First-principles data

crystal, system, method, remark, XPS chemical shift of Co 2p3/2 from the substrate component [eV]
bare Co(0001), "surface Co atom (bonded to 9 Co, and to N of the adsorbate; 0.1 Å above the adsorbate-free surface's top heavy atom; one of 3 alike) beside the adsorbed product of the step NMe2* → NMe* + CH3* (earlier: NMe2 is adsorbed alone), coverage 1.19 per nm²", PBEsol ΔSCF on r2SCAN+rVV10 geometries, "its lab check passed, but had no case like this; the product may have lower forms; about the mean of a spin-split line", -0.04